DFT results

rhombohedral Ag<sub>6</sub>AsPS<sub>6</sub> (R3, no. 146) (+2.4% uniaxial strain along [0001]) was studied in r2SCAN meta-GGA, where its hole mass (harmonic mean over directions) equals 0.578 m_e.